DFT results

## Cd2SbAsS4Br2 (Cm, #8)
PBEsol results
remark: doubtful: the cell and its end members may not have kept one structure
enthalpy of mixing ΔH_mix from the C2/m end members CdAsS2Br and CdSbS2Br: 2.813 meV per atom